Simulation summary

The reaction O-[C3H9Si]* + Ru(EtCp)2 → O-Ru(EtCp)* + [C3H9Si]EtCp (Ru(EtCp)2 = bis(ethylcyclopentadienyl)ruthenium) at a full inhibitor layer of (dimethylamino)trimethylsilane (bound by SiMe3(NMe2) + H* → SiC3H9* + C2H7N; 0.7 per nm²) on model SiOCH: methylated a-SiO2, 2.8 Si-CH3 nm⁻², 1.4 OH nm⁻² (1.45 nm² cell) was studied in r²SCAN+rVV10 (remark: not checked against measurements; one patch of a glass that a learned potential made; the slab may have a lower form), where its adsorbed-product state energy with respect to the isolated reactants equals 2.45 eV and its ΔE, separated reactants → separated products equals 3.54 eV. Within optB88-vdW//rev-vdW-DF2, the reaction Ti(NH2)* → Ti(NH)* + H* on N/Ti-terminated TiN(100) (remark: this method puts whole depositions too far uphill) is found to have a surface reaction energy ΔE, each adsorbate in its own cell of 0.45 eV. Within RPBE//rev-vdW-DF2, the elementary step Ta(NH)F4* → Ta(NH)F3* + F* on the N-terminated (10-11) surface of ε-phase TaN (remark: this method puts whole depositions too far uphill) is found to have a surface reaction energy ΔE, each adsorbate in its own cell of -1.40 eV. Within rev-vdW-DF2, Mo(CO)5* → Mo(CO)4* + CO* on Si-terminated tetragonal MoSi2(112) (remark: this method puts whole depositions too far uphill) is found to have a surface reaction energy ΔE, each adsorbate in its own cell of -0.43 eV.